Crystal; Space group; Method; Result
PbIn2ICl5; P1; PBEsol; mean nearest-neighbor distance dNN(Cl) 2.537 Å
GaNaFr2Cl3F3; Fmm2; r2SCAN; mean nearest-neighbor distance dNN(Cl) 2.438 Å
VCsOBr2Cl2; C2; r2SCAN; "mean nearest-neighbor distance dNN(Cl) 2.249 Å; mean nearest-neighbor distance dNN(Br) 2.460 Å"
CaCs2ICl3; Immm; r2SCAN; mean nearest-neighbor distance dNN(Cl) 2.725 Å